Computed values

When an unsupported Ø 0.6 nm nanowire with [010] axial orientation, made of orthorhombic NiSi in #62 (periodic Ni4Si4 cell of 8 atoms, current parallel to the wire, at 300 K) is calculated with RPBE on rescaled r2SCAN geometries (remark: not checked against measurements), the ballistic conductance G_b with E_F shifted by -0.2 eV is 1.84 G₀, the ballistic conductance G_b with E_F shifted by -0.1 eV is 2.71 G₀, the ballistic conductance G_b with E_F shifted by +0.1 eV is 4.76 G₀ and the ballistic conductance G_b with E_F shifted by +0.2 eV is 2.85 G₀.
We ran PBEsol on rescaled r2SCAN geometries on an unsupported Ø 0.79 nm nanowire with [001] axial orientation, made of orthorhombic TiSi2 in #70 (bulk lattice parameters ordered a < b < c, periodic unit Ti10Si20 with 30 atoms, at 300 K, I ∥ wire axis) (remark: not checked against measurements; partly reconstructed from the ideal cut) and found that its ballistic conductance G_b with E_F shifted by -0.2 eV is 1.41 G₀, its ballistic conductance G_b with E_F shifted by -0.1 eV is 1.66 G₀, its ballistic conductance G_b with E_F shifted by +0.1 eV is 0.882 G₀ and its ballistic conductance G_b with E_F shifted by +0.2 eV is 1.37 G₀.
When an unsupported Ø 0.8 nm nanowire with [110] axial orientation, made of cubic AlRu in #221 (periodic Al8Ru8 cell of 16 atoms, current parallel to the wire, at 300 K) is calculated with PBEsol on rescaled r2SCAN geometries (remark: not checked against measurements), the Sharvin conductance is 7.03 G₀, the Sharvin conductance per unit cross section G_Sh/A is 1.09 ×10¹⁵ S/m², the ballistic G/A as a fraction of the bulk value is 0.793, the (σ/τ)/(σ/τ)_bulk at equal constant τ is 0.530 and the ratio of majority-spin to total ballistic conductance is 45 %.
When an unsupported Ø 0.43 nm nanowire with [100] axial orientation, made of orthorhombic RhSi in #62 (periodic Rh3Si3 cell of 6 atoms, current parallel to the wire, at 300 K) is calculated with RPBE on rescaled r2SCAN geometries (remark: not checked against measurements; partly reconstructed from the ideal cut), the Sharvin conductance is 1.00 G₀, the Sharvin conductance per unit cross section G_Sh/A is 0.513 ×10¹⁵ S/m², the ballistic G/A as a fraction of the bulk value is 4.43 and the (σ/τ)/(σ/τ)_bulk at equal constant τ is 9.57.
We ran PBEsol on rescaled r2SCAN geometries on an unsupported Ø 1.52 nm nanowire with [110] axial orientation, made of cubic AlRh in #221 (periodic Al29Rh29 cell of 58 atoms, current parallel to the wire, at 300 K) (remark: not checked against measurements; its moments gain little, and may vanish with more k-points; the k-mesh may miscount a channel) and found that its Sharvin conductance is 8.05 G₀, its Sharvin conductance per unit cross section G_Sh/A is 0.344 ×10¹⁵ S/m², its ballistic G/A as a fraction of the bulk value is 0.814, its (σ/τ)/(σ/τ)_bulk at equal constant τ is 0.383 and its ratio of majority-spin to total ballistic conductance is 52 %.
We ran PBEsol on rescaled r2SCAN geometries on an unsupported Ø 0.98 nm nanowire with [110] axial orientation, made of cubic TiN in #225 (periodic Ti12N12 cell of 24 atoms, current parallel to the wire, at 300 K) (remark: not checked against measurements; a lower magnetic state may have been missed; very sensitive to the Fermi level) and found that its Sharvin conductance is 3.73 G₀, its Sharvin conductance per unit cross section G_Sh/A is 0.385 ×10¹⁵ S/m², its ballistic G/A as a fraction of the bulk value is 0.304, its (σ/τ)/(σ/τ)_bulk at equal constant τ is 0.118 and its fraction of the ballistic conductance carried by the more conductive spin channel is 50 %.
We ran DFT-r2SCAN on an unsupported Ø 0.57 nm nanowire with [100] axial orientation, made of cubic Au in #225 (6-atom repeat unit, axial transport at 300 K) (remark: not checked against measurements; partly reconstructed from the ideal cut) and found that its ballistic conductance G_b with E_F shifted by -0.2 eV is 3.00 G₀, its ballistic conductance G_b with E_F shifted by -0.1 eV is 3.00 G₀, its ballistic conductance G_b with E_F shifted by +0.1 eV is 3.00 G₀ and its ballistic conductance G_b with E_F shifted by +0.2 eV is 3.00 G₀.
We ran r2SCAN on rescaled PBEsol geometries on a free-standing 0.85 nm diameter [0001] nanowire of Co in P63/mmc (22 atoms per repeat, 300 K, current along the wire) (remark: not checked against measurements) and found that its ballistic conductance G_b with E_F shifted by -0.2 eV is 7.39 G₀, its ballistic conductance G_b with E_F shifted by -0.1 eV is 7.39 G₀, its ballistic conductance G_b with E_F shifted by +0.1 eV is 7.93 G₀ and its ballistic conductance G_b with E_F shifted by +0.2 eV is 6.91 G₀.